DFT results

r²SCAN+rVV10 run on one Cl atom on free-standing graphene with a single C vacancy (remark: r2SCAN+rVV10 missed the one such barrier measured) finished: transmission transition-state energy referenced to the adsorbed atom on the undefected layer = 2.01 eV
rev-vdW-DF2 on r²SCAN+rVV10 geometries run on single Fe atom on freestanding 1T-SnS2 monolayer with two S vacancies at nearest sites on opposite faces (remark: the same calculation in r2SCAN+rVV10 missed its lab check; a lower state that displaces an atom of the sheet isn't counted) finished: most favorable site energy, adatom on the perfect sheet as reference = -0.60 eV